Calculated properties

r²SCAN+D3(BJ)-ATM predicts that LaY₃Al₄O₁₂ (Im-3m) has a harmonic mean of the directional hole effective masses of 0.796 m0 and a largest normal-mode wavenumber at the simulation cell's Brillouin-zone center of 820.5 cm^-1.
PBE+D3(BJ) gives a freestanding sheet of antimony(III) telluride (Sb₂Te₃) (Pnma) (thickness 1 layer) (remark: doubtful) a harmonic mean of the directional hole effective masses of 0.485 m0.